First-principles data

crystal & symmetry & case & functional & remark & highest-frequency Γ mode without LO–TO splitting [cm⁻¹] \\
\hline
rhombohedral SnSi$_6$C$_2$Ge$_5$ & R3m & - & PET-OMAD-S (machine-learned potential) & without LO-TO splitting & 735 \\
cubic Pd-Al compound Pd$_7$Al & Fm-3m & - & DFT-PBEsol & without LO-TO splitting & 252 \\
monoclinic Pb$_2$Ge$_3$HgTe$_6$ & C2/m & - & PET-OMAD-S (machine-learned potential) & without LO-TO splitting & 140 \\
monoclinic La$_8$W$_2$Te$_4$SeS & C2/m & - & PET-OMat-S (machine-learned potential) & without LO-TO splitting & 206 \\
CuSnBi & I4mm & - & DFT (LDA) & without LO-TO splitting & 136 \\
trigonal Fr$_3$HI$_2$ & P-3m1 & - & HSEsol & without LO-TO splitting & 497 \\
CaMnAsH & P4/nmm & - & PET-OMat-S (machine-learned potential) & without LO-TO splitting & 990 \\
tetragonal Ru-Pt compound RuPt & P4/mmm & strained +3.38% in shear between [001] and [100] & vdW-DF-C09 & without LO-TO splitting & 219 \\
orthorhombic titanium germanide TiGe & Cmmm & - & PET-OMat-S (machine-learned potential) & without LO-TO splitting & 297 \\
triclinic C$_{12}$H$_{16}$Cl$_4$N$_2$O$_6$Pt & P-1 & at p = 4 GPa & rVV10 & without LO-TO splitting & 3518 \\
Pt2Pd3Cu & P4/mmm & - & DFT-PBEsol & without LO-TO splitting & 237 \\
monoclinic hafnium indium fluoride HfIn$_2$F$_8$ & C2/m & - & DFT-PBEsol & without LO-TO splitting & 608 \\
monoclinic Al-Pt-Cu compound Al$_3$PtCu$_4$ & P2/m & - & MACE-MPA-0 (machine-learned potential) & doubtful: it relaxed to a cell whose proportions differ from the given one's by over 8%; without LO-TO splitting & 311 \\
trigonal Pt-Pd-Cu compound Pt$_3$Pd$_2$Cu & P-3m1 & - & DFT-PBEsol & without LO-TO splitting & 247 \\
trigonal tin mercury sulfide SnHgS$_2$ & P3m1 & - & DFT-PBEsol & without LO-TO splitting & 343 \\
C14H12N2O4 & P-1 & - & rVV10 & without LO-TO splitting & 3147 \\